Calculated properties

[DD-r²SCANH with spin-orbit coupling] W₄Mo₃Te₆S₈ (space group P6̄): excess of the least direct gap over the band gap by DD-r2SCANH = 0.00 eV